DFT results

crystal & space group & case & experiment & method & remark & result \\
\hline
HfPtPd2 & I4/mmm & (100) surface, 4.0 Å film & - & r2SCAN & - & calculated E_gap 0.00 eV \\
MgCd3SeSTe2 & Cm, #8 & - & - & PBEsol & - & bulk modulus B 46 GPa \\
La2Pd6Sn & P-3m1, #164 & - & - & r2SCAN+SOC & - & density of states within about 0.2 eV of the Fermi energy 0.552 states/eV per atom \\
CsGaSe2 & C2, #5 & - & - & HSE06 & - & calculated widest band gap in the vicinity of the Fermi level 3.418 eV; calculated HOMO-LUMO energy gap ΔE_HL 3.418 eV \\
Al6S2OSe6 & Imm2, #44 & - & - & MACE-MPA-0 (machine-learned potential) & - & VRH shear modulus G 21.90 GPa; isotropic Young's modulus in the Voigt–Reuss–Hill (VRH) scheme 53.63 GPa; maximum zone-centre vibrational frequency of the computational cell 926.8 cm-1; E_mix (ref. Al2SSe2 and Al2OSe2, both Imm2) -0.832 meV per atom; polycrystalline Poisson's ratio ν (Hill average) 0.225; longitudinal sound speed in the polycrystalline material 4.361 km s⁻¹ \\
CuAsSe2 & Pna2_1, #33 & - & CuAsSe2 (phase not stated): formation enthalpy = -73.8 kJ/mol (298 K, EMF) & r2SCAN & - & formation energy from the elements -0.10 eV/atom \\
Ir4Sb4SeS3 & R3, #146 & - & - & r2SCAN & - & cell volume per atom 19.1 Å³/atom \\
diphosphorus trisulfide & Pmn2_1, #31 & free-standing 2D crystal, N = 2 layers & - & r2SCAN+D3(BJ) & - & average electron effective mass 1.14 m_e \\
InSb5Te9 & P3m1, #156 & Si_Sb (site 4 of 5), doped with 6.67% silicon & - & rVV10 & doubtful & net spin magnetic moment per cell 0.500 μB; largest local magnetic moment (spin contribution) 0.052 μB \\
Ti3O4 & I4/mmm, #139 & F_O (4-fold site), substitution level 1/20 & - & PBEsol & - & substitution energy 0.98 eV \\
CaLa4Te5 & I4/m, #87 & I_Te (next to 1 Ca and 5 La), substitution level 1/15 & - & r2SCAN & - & substitution energy 1.15 eV \\
scheelite-type strontium molybdate(VI) & - & Er_Mo, substitution level 1/4 & - & r2SCAN & doubtful: it includes the strain energy of another functional's geometry & substitution energy 4.35 eV \\
Al4HfZr2C6 & R-3m, #166 & (10-11) face, film 8.6 angstroms in thickness & - & HSEsol & doubtful: it includes the strain energy of another functional's geometry & surface energy γ 2.96 J/m^2 \\
RuInI6 & C2 & - & - & N12-SX & - & largest local magnetic moment (spin contribution) 0.816 μB \\
cadmium carbodiimide & I-42d, #122 & (110) face, film 6.9 angstroms in thickness & - & PBEsol & - & surface energy γ 0.28 J/m^2 \\
Cu2NiAsS4 & I-42m & (100) surface, 7.8 Å film & - & r2SCAN & - & mean nearest-neighbour (NN) spacing 2.213 angstrom; film thickness t from the outermost nuclear positions 7.881 angstrom; shortest interatomic distance d_min 2.145 angstrom \\
clinohedrite (CaH2ZnSiO5) & - & Cl_O (site 5 of 5), substitution level 1/20 & - & HSE06 & - & calculated widest band gap in the vicinity of the Fermi level 4.515 eV; calculated HOMO-LUMO energy gap ΔE_HL 0.000 eV \\
In3GaN4 & R-3m, #166 & (11-20) face, film 8.0 angstroms in thickness & - & r2SCAN & - & calculated E_gap 0.00 eV \\
titanium digermanide & P6_222, #180 & (11-20) face, film 10.6 angstroms in thickness & - & r2SCAN & - & mean nearest-neighbour (NN) spacing 2.608 angstrom; film thickness t from the outermost nuclear positions 9.607 angstrom; shortest interatomic distance d_min 2.563 angstrom \\
Mg2SeI2 & R-3m, #166 & free-standing 2D crystal, 1 monolayer & - & rev-vdW-DF2 & - & formation energy from the elements -1.30 eV/atom \\
fluorite-type AuIn2 & - & Ir_In, substitution level 1/16 & - & WC & doubtful & density of states within about 0.4 eV of the Fermi energy 0.410 states/eV per atom \\
Sr3AuIn3Ge2 & P31m, #157 & neutral In_Ge, 27-atom host supercell, chemical potentials taken from the elemental phases & - & MACE-MPA-0 (machine-learned potential) & - & E_form 0.44 eV \\
Ni4Al & Imma & (001) surface, 5.9 Å film & - & PBEsol+SOC & - & net spin moment 0.24 μ_B/atom \\
YSc3Zn8 & P3m1, #156 & neutral Va_Zn (site 4 of 4), 36-atom host supercell, chemical potentials taken from the elemental phases & - & PET-OMat-S (machine-learned potential) & - & E_form 1.30 eV \\